HSE06 on r2SCAN geometries run on amorphous Ga-Zn oxide (Ga:Zn = 2:1), O atom (bonded to 2 Ga and 2 Zn; to 3 Ga without the defect; 2.67 Å from the defect) at interstitial H (charge -1; as H on metal; nearest metals Zn at 1.7 Å, Ga at 1.7 Å, Ga at 3.2 Å, Ga at 3.3 Å and Ga at 3.4 Å) (remark: such values missed their lab check; a learned potential made the glass; usually not the lowest form at this charge; includes a lasting rearrangement of the glass) finished: C_Q(¹⁷O) = 4.07 MHz
rev-vdW-DF2//r2SCAN+rVV10 run on clean β-Mo₂N(001), etch step *NH + HCl(g) → Cl (on 2 Mo) + *NH-H (HCl splitting its H-Cl bond; once the site has reacted with 1 HCl), in-plane supercell area: 1.44 nm2 (remark: not checked against measurements; a barrierless path may exist; a higher saddle may lie on the way; a lower path may exist; its electronic state is in doubt; r2SCAN+rVV10's magnetism here may be an artefact; the saddle covers only a later part of the step; the surface is metastable, as it has a lower form) finished: energy barrier from the start of the reaction path = 1.40 eV, ΔETS (relative to the separated reactants) = -0.91 eV
r2SCAN+rVV10 run on short-circuited Pt(111)/wurtzite AlN(0001)/Pt(111) capacitor, 8 cation planes thick, fcc Pt strained to fit the film, abrupt single-domain model, with 1 N removed and 1 O added for each outermost cation at its top interface, polarized toward the top interface, planes counted from the interface that the polarization points away from (remark: not checked against measurements; an electrode reconstructed) finished: mean QTAIM charge of the cations in cation plane 1 = 2.40 e, mean QTAIM charge of the cations in cation plane 2 = 2.40 e, mean QTAIM charge of the cations in cation plane 3 = 2.40 e, mean QTAIM charge of the cations in cation plane 4 = 2.40 e, mean QTAIM charge of the cations in cation plane 5 = 2.40 e, mean QTAIM charge of the cations in cation plane 6 = 2.40 e
LC-ωPBE-D3(BJ)/SMD//B3LYP-D4 run on aq. HO₂⁻ oxidation of SiH₂(GeH₃)-GeH₃ (Si-Ge bond, cluster model for SiGe), stepwise oxidation mechanism, 4 additional explicit waters, etchant concentration 1 mol/L (remark: this method missed its lab check) finished: free energy of the pre-reaction complex with respect to the isolated reactants at 25 °C = 19.5 kJ mol⁻¹, activation free energy from the separated reactants to the first transition state (Si–O bond formation) at 25 °C = 41.0 kJ mol⁻¹, Gibbs energy of the addition intermediate at 25 °C measured from the isolated reactants = 30.1 kJ mol⁻¹, Gibbs free energy of TS2 (Ge–O bond formation, Si–Ge and O–O bond cleavage, H transfer) relative to the separated reactants at 25 °C = 75.3 kJ mol⁻¹, relative Gibbs energy of the post-reaction complex (25 °C, separated reactants as zero) = -410.9 kJ mol⁻¹
HSE06 (partly with r2SCAN force constants) + T-matrix and Boltzmann transport run on zinc-blende gallium arsenide, tantalum atom occupying a gallium lattice site (Ta_Ga), q = +2, n_def = 1 × 10²⁰ cm⁻³, no scattering by free carriers (remark: the same calculation in r2SCAN missed its lab check on dopants that give free carriers; from a small supercell, whose images affect the defect strongly) finished: phonon thermal conductivity at 300 K with the defect's mass mismatch but unchanged force constants = 28.8 W/(m K)
LAK on r2SCAN geometries run on amorphous In-Zn oxide (In:Zn = 2:1), In atom (bonded to 5 O at 2.12 to 2.15 Å), defect-free, quenched sample 5 (remark: such values missed their lab check, which had only other elements; a learned potential made the glass) finished: ¹¹⁵In C_Q = 143 MHz
r2SCAN+rVV10 run on yttrium- and germanium-doped Pca2_1 HfO₂ with the two dopants on 12.5% and 6.25% of the cation sites respectively and 3.12% of the O sites vacant for charge compensation, no applied stress, one SQS realization with cell contents Hf₂₆Y₄Ge₂O₆₂ finished: average transverse effective charge Z*T of Y = 3.98 e, average transverse effective charge Z*T of Hf = 5.13 e, average transverse effective charge Z*T of Ge = 3.91 e, average transverse effective charge Z*T of O = -2.54 e
DD-PBE0 on HSE06 geometries run on polar orthorhombic hafnium oxide (Pca2₁, #29), zirconium–fluorine complex (Zr_Hf–F_O), charge 0, spin 1/2, on the O site with 3 Hf at a mean 2.10 Å, about C1 symmetry, nucleus: O with 3 Hf at 2.13 to 2.18 Å and 1 Zr at 2.19 Å, 2.19 Å from the atom with the most spin (remark: the electron may be partly the host's own) finished: ¹⁷O A_iso = -2.48 MHz, uniaxial hyperfine constant b of the oxygen-17 nucleus (A∥ = a + 2b) = -6.54 MHz, oxygen-17 quadrupole coupling constant (QCC) = 0.75 MHz, net spin within the atom's Voronoi cell = 0.078 electrons
LAK on r2SCAN geometries run on amorphous oxide with a metal composition of In:Ga:Zn = 2:1:2, O atom (bonded to 2 In and 1 Ga; to 2 In, 1 Ga and 1 Zn without the defect; 2.80 Å from the defect) at an O vacancy holding one H (charge +1; as H on metal; the missing O was bonded to 1 Ga and 3 Zn; nearest metals Zn at 2.0 Å, Zn at 2.2 Å, Ga at 2.3 Å, Zn at 2.7 Å and Zn at 3.3 Å) (remark: such values missed their lab check; a learned potential made the glass) finished: C_Q(¹⁷O) = 2.20 MHz
DFT (r2SCAN) run on nickel monosilicide (Pnma, #62), structure type MnP, b < a < c, biaxial tension with εxx = εyy and σzz = 0, z ⊥ (010) finished: in-plane normal stress (along [100], at the first peak of stress, positive in tension) = 3.18 GPa, in-plane normal stress (perpendicular to [100] in the plane, at the first peak of stress, positive in tension) = 2.99 GPa, Ni–Ni minimum distance at the first peak in stress, among atoms neighbouring in the unstrained crystal = 2.7 Å, longest Ni-Ni distance among the unstrained crystal's neighbours, at the first peak of stress = 2.71 Å, shortest Ni-Si bond length at the first stress peak, for bonds of the unstrained structure = 2.28 Å, largest Ni-Si interatomic distance at the first peak in stress, among neighbors in the unstrained structure = 2.39 Å
r2SCAN+rVV10 run on ZnO(0001) (wurtzite, hydroxylated, 5.6 bridging OH/nm²), In atom (in C2H6InO; bonded to O and C, and to 2 O of the surface) of the adsorbed product of the step O-InEt2* + H2O → O-InEt(OH)* + C2H6 (earlier: InEt3 binds at O-H and loses Et as C2H6), 0.92 nm⁻² coverage (remark: the slab has an unscreened polarization field; the product may have lower forms) finished: d_In-O = 2.13 Å, d_In-C = 2.16 Å, shortest In–O bond length to the surface = 2.01 Å, maximum In–O bond distance to the substrate = 2.16 Å, Δz above the uppermost heavy atom of the adsorbate-free surface = 1.5 Å
HSE06 on r2SCAN geometries run on 4H polytype of SiC (P6₃mc) with magnesium substituted for 6.25% of its silicon atoms (3.0×10²¹ dopants per cm³), r2SCAN cell dimensions of the dopant-free crystal, periodic neutral dopants, k site 4-fold coordinated by C, local point group 3m, spin-orbit effects excluded (remark: not checked against measurements; another form is close in energy, and other methods may prefer it; the valence band edge is ill-defined) finished: calculated lowest minority-spin in-gap impurity band centre, E − E_VBM = 1.12 eV, calculated bottom of the lowest minority-spin impurity band in the gap, above the valence band edge = 0.68 eV, calculated EIB,top − E_VBM for the lowest minority-spin in-gap impurity band = 2.18 eV, occupancy of the lowest minority-spin impurity band in the band gap = 0.0 %, Mg character of the lowest minority spin in-gap impurity band = 10 %, fraction of the lowest minority-spin in-gap impurity band localized on the neighbors of Mg = 62 %
TASK on r2SCAN geometries run on Zn2SnO4 (P4122) with F on 1.56% of the O sites (7.7×10²⁰ cm⁻³), periodic array of neutral dopants, site beside 3 Zn and 1 Sn, at the undoped r2SCAN lattice, site symmetry 1, no spin-orbit coupling (remark: not checked against measurements; another form is close in energy, and other methods may prefer it) finished: height of the Fermi level above the conduction band bottom for rigid-band doping of the pure crystal to the same free-electron density = 0.888 eV, Fermi-level density of states N(EF) for the same number of electrons in rigid host bands = 1.6e+21 per eV per cm³
a collision-limit estimate on CCSD(T)//PBE0-D3(BJ) run on gas-phase reaction [BMe2(OAc)]2 → 2 BMe2(OAc) (remark: not checked against measurements; at the collision or kT/h limit) finished: log10 of the upper-bound first-order rate constant (s⁻¹) in the high-pressure limit at 200 °C = 13.0
optB88-vdW//rev-vdW-DF2 run on layer of adsorbed OH on the Al/Cu-terminated (001) facet of η2-CuAl (lattice axes ordered b < c < a), periodic surface cell of 1.23 square nanometres (remark: not checked against measurements; the surface itself rearranges; lies above a mixture of thinner and denser layers in rev-vdW-DF2) finished: adlayer formation energy per adsorbate at 2.4/nm², with gaseous H₂O and H₂ as reference states = -1.61 eV
rev-vdW-DF2 run on hydroxylated α-Al2O3(0001), with 15.3 bridging OH per nm², band of the bend of OH bonded to two Al and Zn (mixed with the bend of OH bonded to two Al; the highest in wavenumber of 3 such; one mode per cell) at the reacting site after the step O-SiMe3* + ZnEt2 → O-ZnEt* + SiMe3Et (earlier: SiMe3(NMe2) binds at O-H and loses NMe2 as HNMe2), 1.4 nm² cell (remark: such values missed their lab check in r2SCAN+rVV10; the product may have lower forms) finished: vibrational frequency in the harmonic approximation = 1104 cm^-1
RPBE on r2SCAN geometries run on P on Cu's site in amorphous Cu50Ta50, mean over sites (remark: not checked against measurements; a learned potential made the glass; only 1 site gave a value; sites were chosen for an easy hop of the host's atom) finished: solute–vacancy binding energy for an adjacent Cu vacancy (positive = attraction) = 0.14 eV, hopping barrier to a neighbouring vacant Cu site = 1.51 eV
RPBE ΔSCF on r2SCAN+rVV10 geometries run on clean (0001) surface of cobalt, Cl atom (in Cl3Si; bonded to Si, and to Co of the surface; one of 2 alike) of the adsorbed product of the step SiCl4 → SiCl3* + Cl*, 1.19 nm⁻² coverage (remark: its lab check passed, but had no case like this; the product may have lower forms) finished: EB(Cl 2p3/2) (EF = 0, calibrated to one experimental line) = 198.94 eV
r2SCAN-D4/SMD//B3LYP-D4 run on splitting of the silicon model compound Si(SiH₃)(OH)₂-SiH₃ at the Si-Si bond by HF in water, with 6 extra explicit water molecules and 1 M etchant, via an associative route (remark: this method missed its lab check; no saddle was found, so a constrained structure stands in for it) finished: Gibbs free energy of TS2 (Si–Si bond cleavage) relative to the separated reactants at 25 °C = 62.9 kJ mol⁻¹
r2SCAN+rVV10 on r2SCAN geometries run on extra tin atom in organosilicate glass (SiCOH) with one methyl group per three Si, midgap Fermi level (remark: not checked against measurements; the glass is a bond-switching model; a higher charge may be more stable; no lower charge was tried) finished: most stable charge state = 0.00 e
r2SCAN+rVV10 run on aniline adsorbed on bare anatase TiO2(001), coverage 0.78 per nm², intact (remark: the real surface's reconstruction is left out; the surface is metastable, as it has a lower form; a bond of the surface opens) finished: binding energy to the surface (negative if bound) = -1.95 eV
transition-state theory on RPBE run on Pt/Ru(0001) (single adatom, 3% biaxial tensile strain) (remark: not checked against measurements; the prefactor is assumed, and may be tenfold off) finished: hopping rate per path in the easiest direction at 25 °C = 1.8e+06 s⁻¹, hopping rate per path in the easiest direction at 100 °C = 4.6e+07 s⁻¹, hopping rate per path in the easiest direction at 250 °C = 2e+09 s⁻¹, hopping rate per path in the easiest direction at 400 °C = 1.8e+10 s⁻¹
DFT (r2SCAN) run on antipolar orthorhombic (Pbca) ZrO2 with Lu on 6.25% of the cation sites and compensating vacancies on 1.56% of the O sites, clamped to the polar phase's (001) plane at 0% biaxial strain, in its own lowest orientation, one quasi-random Zr30Lu2O63 cell (remark: not checked against measurements) finished: film energy relative to the polar orthorhombic phase (Pca2_1) film = -4.4 meV per formula unit
r2SCAN ΔSCF run on ordered Hf₀.₅Zr₀.₅O₂ (Pc, #7), vacancy–lanthanum complex (V_O–La_Hf), polar orthorhombic phase, Hf and Zr in alternate (001) planes, charge -3, on the O site with 2 Hf at 2.04 to 2.13 Å and 1 Zr at 2.17 Å, atom: Hf with 6 O at 2.07 to 2.30 Å, 2.1 Å from the defect (remark: such values missed their lab check, which had only other elements; the frozen core may make Hf's shifts 10 to 20% too large) finished: Hf 4f XPS chemical shift relative to the defect-free host = -1.87 eV, initial-state term of ΔEB(Hf 4f) (defective minus perfect crystal) = -0.94 eV, final-state contribution to the Hf 4f core-level shift relative to the perfect crystal = -0.93 eV